Y3Cu2Ga7 (C2/m), Zn substituting for Ga (7-fold site), 1 in 21 / DFT (r2SCAN) / substitutional energy 0.20 eV
ordered Ca₂Pb₃As₃O₁₂Br₀.₅Cl₀.₅ (P3̄) / HISS / calculated band gap 5.21 eV
FeGaMnNi (110) surface (F4̄3m), 6.0 Å film / DFT (r2SCAN) / calculated band gap 0.00 eV
CaPb₂Te₃, (010) film, about 10 Å thick, with Zn for the outermost Ca / DFT (PBEsol) / E_vac − E_VBM 4.63 eV
MgInCl3 (Pm-3m), Se substituting for Cl, 1 in 24 / DFT (r2SCAN) (remark: doubtful: the cell's symmetry or starting geometry may have kept it from a lower structure) / mean distance between the dopant and its 2 nearest neighbours 2.678 angstrom / lattice volume change on a per-atom basis 1.007 %
AuLiP₂ (C2/m), Zn(Au), 1 in 12 / DFT (LDA) (remark: doubtful: it includes the strain energy of another functional's geometry) / substitutional energy 0.49 eV
UNi4Zn (No. 216), neutral U-on-Zn antisite, cell size N_atoms = 24 / PBEsol+SOC / electronic density of states near the Fermi level (within about 0.4 eV) 1.481 states/eV per atom / total spin magnetic moment of the cell 4.011 μB / max. atomic spin moment ms 1.397 μB / maximum absolute m_orb over all atomic sites 0.891 μB
LiNbO3-type ZnSnO3 (R3c), Na substituting for Sn, 25% Na / DFT (PBEsol) / total spin magnetic moment of the cell 3 μB / max. atomic spin moment ms 0.430 μB
Ga8Te2Se5S (P1), Bi substituting for Te (site 2 of 2), 1 in 4 / rVV10 (remark: doubtful: the moment doesn't fit the electron count, so bands are partly filled on this k-mesh) / total spin magnetic moment of the cell 0.556 μB / max. atomic spin moment ms 0.127 μB
MoPt₄Rh₄ (I4/mmm) / DFT (PBEsol) / C33 435.6 GPa / C44 182.1 GPa / νH 0.286 / vL (polycrystal) 5.449 km s⁻¹ / vt (polycrystal) 2.981 km s⁻¹ / ΘD (elastic) 407.9 K
Ba₂BiNbO₆ (R3), neutral Va(O) (3-fold site), 30-atom cell, from the pure elements / DFT (PBEsol) / formation energy 3.68 eV
In₂IrSr (Cmcm), Ba(Sr), 1 in 8 / DFT (r2SCAN) / substitutional energy 0.18 eV